When a (11-20)-oriented surface of AlAs3GaIn in P3m1 (4.1 Å film) is calculated with PBE+D3(BJ), the theoretical E_gap is 1.67 eV. We ran PBE+D3(BJ) on a (1 1 0)-oriented surface of Mg3O4Zn in P4/mmm (6.3 Å film) (remark: doubtful: it includes the strain energy of another functional's geometry) and found that its surface formation energy is 1.28 J m⁻². When the point defect B_{Si} in O2Si in I-4 (1 in 12) is calculated with GGA-PBE, the a-axis length is 8.734 Å, the c-axis length is 5.021 Å, the ⟨dNN⟩ (dopant site, 4-fold coordination) is 1.463 Å and the change in average atomic volume is -3.735 %. When a (11-20)-oriented surface of CN2Nb2W in P3m1 (7.4 Å film) is calculated with r²SCAN, the theoretical E_gap is 0.00 eV.